compound & space group & method & result \\
\hline
tetragonal Mo1 Rh4 Zr5 & P4/mmm & r2SCAN & Zr 4d orbital occupancy per atom 2.9; barycentre of the filled part of the Zr 4d band referenced to the Fermi energy -2.69 eV; Mo 4d orbital occupancy per atom 5.4; barycentre of the filled part of the Mo 4d band referenced to the Fermi energy -1.59 eV; Rh 4d orbital occupancy per atom 8.3; barycentre of the filled part of the Rh 4d band referenced to the Fermi energy -3.19 eV \\
triclinic (VO)3(AsO4)2·2H2O & P-1 & r²SCAN+U & As 4p orbital occupancy per atom 1.1; normalized first moment of the occupied As 4p projected density of states about the VBM -6.22 eV; O 2p orbital occupancy per atom 4.9; normalized first moment of the occupied O 2p projected density of states about the VBM -4.07 eV \\
Fe2P2O7·2H2O & P21/c & r²SCAN+U & Fe 3d orbital occupancy per atom 6.2; normalized first moment of the occupied Fe 3d projected density of states about the VBM -3.29 eV; H 1s orbital occupancy per atom 0.3; normalized first moment of the occupied H 1s projected density of states about the VBM -8.79 eV; P 3p orbital occupancy per atom 1.1; normalized first moment of the occupied P 3p projected density of states about the VBM -7.21 eV \\
hexagonal Cu1 Rb1 Te1 & P-6m2 & r²SCAN+rVV10 & Rb 4p orbital occupancy per atom 6.0; normalized first moment of the occupied Rb 4p projected density of states about the VBM -12.20 eV; Cu 3d orbital occupancy per atom 9.9; normalized first moment of the occupied Cu 3d projected density of states about the VBM -2.49 eV; Te 5s orbital occupancy per atom 1.8; normalized first moment of the occupied Te 5s projected density of states about the VBM -11.48 eV \\
TlCuOsCl6 & C2 & r²SCAN+rVV10 & Tl 6s orbital occupancy per atom 2.0; normalized first moment of the occupied Tl 6s projected density of states about the VBM -4.34 eV; Tl 6p orbital occupancy per atom 0.7; Cu 3d orbital occupancy per atom 9.6; normalized first moment of the occupied Cu 3d projected density of states about the VBM -1.95 eV; Os 5d orbital occupancy per atom 6.3 \\
monoclinic Br2 C1 Eu2 N2 & C2/m & r2SCAN & Eu 5d orbital occupancy per atom 0.9; normalized first moment of the occupied Eu 5d projected density of states about the VBM -5.65 eV; Eu 4f orbital occupancy per atom 7.0; normalized first moment of the occupied Eu 4f projected density of states about the VBM -0.18 eV; C 2p orbital occupancy per atom 1.9; normalized first moment of the occupied C 2p projected density of states about the VBM -7.60 eV \\
YAu3Ga3 & P21/m & r2SCAN & Y 4d orbital occupancy per atom 2.2; barycentre of the filled part of the Y 4d band referenced to the Fermi energy -2.80 eV; Au 5d orbital occupancy per atom 9.5; barycentre of the filled part of the Au 5d band referenced to the Fermi energy -5.19 eV; Ga 4s orbital occupancy per atom 1.2; barycentre of the filled part of the Ga 4s band referenced to the Fermi energy -6.53 eV \\
hexagonal B1 Ge3 Ta5 & P63/mcm & r2SCAN & Ta 5d orbital occupancy per atom 4.1; barycentre of the filled part of the Ta 5d band referenced to the Fermi energy -3.31 eV; Ge 4s orbital occupancy per atom 1.2; barycentre of the filled part of the Ge 4s band referenced to the Fermi energy -10.25 eV; Ge 4p orbital occupancy per atom 2.9; barycentre of the filled part of the Ge 4p band referenced to the Fermi energy -4.45 eV \\
orthorhombic indium(I) iodide & Cmcm & r²SCAN+rVV10 & In 5s orbital occupancy per atom 1.8; normalized first moment of the occupied In 5s projected density of states about the VBM -3.44 eV; In 5p orbital occupancy per atom 1.2; I 5p orbital occupancy per atom 5.2; normalized first moment of the occupied I 5p projected density of states about the VBM -2.64 eV \\
triclinic MoHC2O3Cl6 & P-1 & r²SCAN+U+rVV10 & O 2p orbital occupancy per atom 4.4; normalized first moment of the occupied O 2p projected density of states about the VBM -4.14 eV; Cl 3p orbital occupancy per atom 5.2; normalized first moment of the occupied Cl 3p projected density of states about the VBM -2.11 eV \\
hexagonal Ni1 Sb1 Zr1 & P-6m2 & r2SCAN & Sb 5p orbital occupancy per atom 3.7; barycentre of the filled part of the Sb 5p band referenced to the Fermi energy -4.08 eV \\
monoclinic Hg1 Li1 Np1 O5 & C2/c & r2SCAN & Hg 5d orbital occupancy per atom 9.7; normalized first moment of the occupied Hg 5d projected density of states about the VBM -5.21 eV; Np 6d orbital occupancy per atom 1.7; normalized first moment of the occupied Np 6d projected density of states about the VBM -3.52 eV; Np 5f orbital occupancy per atom 3.5; normalized first moment of the occupied Np 5f projected density of states about the VBM -2.18 eV \\
Y2HfP3 & I4/mmm & r2SCAN & Y 4d orbital occupancy per atom 2.1; Hf 5d orbital occupancy per atom 2.8; P 3p orbital occupancy per atom 3.9; barycentre of the filled part of the P 3p band referenced to the Fermi energy -3.36 eV \\
monoclinic Au2 Bi2 K1 Rb3 & Pm & r²SCAN+rVV10 & Rb 4p orbital occupancy per atom 6.0; normalized first moment of the occupied Rb 4p projected density of states about the VBM -12.17 eV; K 3p orbital occupancy per atom 6.0; normalized first moment of the occupied K 3p projected density of states about the VBM -14.93 eV; Au 5d orbital occupancy per atom 9.8; normalized first moment of the occupied Au 5d projected density of states about the VBM -3.58 eV \\
tetragonal La1 Ni2 Si2 & I4/mmm & r2SCAN & Si 3p orbital occupancy per atom 3.0; barycentre of the filled part of the Si 3p band referenced to the Fermi energy -3.21 eV \\
monoclinic Ho1 S6 Sb2 Tl3 & C2/m & r²SCAN+rVV10 & Sb 5p orbital occupancy per atom 2.2; S 3p orbital occupancy per atom 4.6; normalized first moment of the occupied S 3p projected density of states about the VBM -2.61 eV \\
tetragonal Li2 N1 P1 Pu1 & I4/mcm & r2SCAN & Pu 6d orbital occupancy per atom 2.3; normalized first moment of the occupied Pu 6d projected density of states about the VBM -3.30 eV; Pu 5f orbital occupancy per atom 5.2; normalized first moment of the occupied Pu 5f projected density of states about the VBM -1.01 eV; P 3p orbital occupancy per atom 4.0; normalized first moment of the occupied P 3p projected density of states about the VBM -1.83 eV \\
orthorhombic Ga1 Pt1 Sc1 Si1 & Amm2 & r2SCAN & Sc 3d orbital occupancy per atom 1.9; barycentre of the filled part of the Sc 3d band referenced to the Fermi energy -2.77 eV; Pt 5d orbital occupancy per atom 8.9; barycentre of the filled part of the Pt 5d band referenced to the Fermi energy -4.87 eV; Ga 4s orbital occupancy per atom 1.1; barycentre of the filled part of the Ga 4s band referenced to the Fermi energy -7.90 eV \\
tetragonal Au6 V1 Zn1 & P4/mmm & r2SCAN & V 3d orbital occupancy per atom 3.9; barycentre of the filled part of the V 3d band referenced to the Fermi energy -1.21 eV; Au 5d orbital occupancy per atom 9.7; barycentre of the filled part of the Au 5d band referenced to the Fermi energy -4.68 eV; Zn 3d orbital occupancy per atom 10; barycentre of the filled part of the Zn 3d band referenced to the Fermi energy -7.83 eV \\
triclinic I4 O20 Rb2 U3 & P-1 & r2SCAN & I 5p orbital occupancy per atom 2.2; normalized first moment of the occupied I 5p projected density of states about the VBM -5.32 eV; O 2p orbital occupancy per atom 4.7; normalized first moment of the occupied O 2p projected density of states about the VBM -2.43 eV \\
orthorhombic In5 Sb1 & Amm2 & r2SCAN & Sb 5p orbital occupancy per atom 3.3; barycentre of the filled part of the Sb 5p band referenced to the Fermi energy -2.82 eV \\
hexagonal Al1 Cu2 Ti1 & P63/mmc & r2SCAN & Cu 3d orbital occupancy per atom 9.7; barycentre of the filled part of the Cu 3d band referenced to the Fermi energy -3.88 eV; Ti 3d orbital occupancy per atom 3.0; barycentre of the filled part of the Ti 3d band referenced to the Fermi energy -1.94 eV; Al 3p orbital occupancy per atom 2.8; barycentre of the filled part of the Al 3p band referenced to the Fermi energy -3.27 eV \\
tetragonal Ga16 Ni3 Sc4 & P4/mmm & r2SCAN & Ga 4p orbital occupancy per atom 2.2; barycentre of the filled part of the Ga 4p band referenced to the Fermi energy -4.20 eV \\
orthorhombic Cr1 V3 W2 & Cmmm & r2SCAN & V 3d orbital occupancy per atom 3.9; barycentre of the filled part of the V 3d band referenced to the Fermi energy -1.64 eV; W 5d orbital occupancy per atom 5.1; barycentre of the filled part of the W 5d band referenced to the Fermi energy -2.25 eV; Cr 3d orbital occupancy per atom 5.1; barycentre of the filled part of the Cr 3d band referenced to the Fermi energy -1.68 eV \\